Computed values

crystal & system & method & binding energy of a single interstitial H atom [eV] & ΔV_rel(H_i) [Å³] & difference in total cell magnetic moment (with minus without one interstitial H atom) [Bohr magnetons] \\
\hline
Hf2SnN MAX phase & H_i & r²SCAN & -0.42 & 2.6 & 0.00 \\